We ran RPBE on Cu self-diffusion along a Σ5 (310)[001] symmetric tilt GB in face-centered cubic Cu (remark: the same calculation in r2SCAN missed its lab check) and found that its Cu vacancy migration energy along [001] is 0.41 eV, its Cu vacancy migration energy along [1-30] is 0.51 eV, its migration energy of the Cu self-interstitial atom (SIA) in the [001] direction is 0.27 eV and its migration energy of the Cu self-interstitial atom (SIA) in the [1-30] direction is 0.61 eV.